DFT results

LAK on r2SCAN geometries run on low-density amorphous InGaZnO4 (4.75 g/cm³), O atom (bonded to 1 In, 1 Ga and 1 Zn at 1.84 to 2.09 Å), quenched, defect-free, sample ID 7 (remark: such values missed their lab check; a learned potential made the glass) finished: ¹⁷O quadrupole coupling constant (C_Q) = 4.59 MHz